monolayer WTeSe stacked on monolayer WTe2; r²SCAN+rVV10 with HSE06 band edges (remark: this method failed a lab check: barrier for holes); VBO (bottom layer − the top layer) 0.628 eV
monolayer MoSeTe stacked on monolayer Mo0.5W0.5Te2; r²SCAN+rVV10 with HSE06 band edges (remark: this method failed a lab check: barrier for holes); VBO (bottom layer − the top layer) 0.101 eV